atomic N adsorbed on Ru(10-15)
functional: rev-vdW-DF2
shortest adsorbate-to-substrate N–Ru bond distance: 1.90 Å